1. orthorhombic W2MoTe2Se4 (Amm2): r²SCAN+D4 electron effective mass 1.23 mₑ
2. BaAg2MgV2O8 (P-3): r²SCAN electron effective mass 8.74 mₑ
3. dolomite-type BaTi(BO3)2: r²SCAN electron effective mass 2.65 mₑ
4. TiOI2 (Imm2): r²SCAN electron effective mass 1.16 mₑ
5. orthorhombic InS: r²SCAN+rVV10 electron effective mass 0.30 mₑ [experimental value: electron mass 0.4 m_e (orthorhombic)]
6. cubic Cu3VSe4 (P-43m): r²SCAN electron effective mass 2.03 mₑ
7. orthorhombic CdSnP2 (Pna21): r²SCAN electron effective mass 0.09 mₑ [experimental value: CdSnP2 (I-42d): electron mass 0.035 m_e (density-of-states)]
8. trigonal PbY2I2 (P-3m1): r²SCAN+rVV10 electron effective mass 0.34 mₑ
9. BaSe3 (P-421m): r²SCAN+rVV10 electron effective mass 0.57 mₑ
10. monoclinic LiPH2Se2 (C2/m): r²SCAN+D4 electron effective mass 0.50 mₑ
11. orthorhombic ZnAlSbSe (Pmn21): r²SCAN+rVV10 electron effective mass 0.14 mₑ
12. tetragonal InSnSeBr (P4/nmm): r²SCAN electron effective mass 0.21 mₑ
13. NaFeSe2 (I-42d): r²SCAN+rVV10 electron effective mass 1.97 mₑ
14. tetragonal LaFeAsO: r²SCAN electron effective mass 0.88 mₑ
15. Al2Te5 (C2/m): r²SCAN electron effective mass 0.44 mₑ
16. Li2MgCdSb2 (I-42d): r²SCAN electron effective mass 0.34 mₑ
17. CdSb2O6 (P-31m): r²SCAN electron effective mass 0.27 mₑ
18. monoclinic Hg2Br (C2/m): r²SCAN+D4 electron effective mass 0.18 mₑ